Formula, Space group, System, Functional, Remark, Highest phonon wavenumber at q = 0 (without LO–TO splitting) [cm⁻¹]
AlGaN2, "R-3m, No. 166", +2.4% uniaxial strain parallel to [11-20], r2SCAN meta-GGA, without LO-TO splitting, 706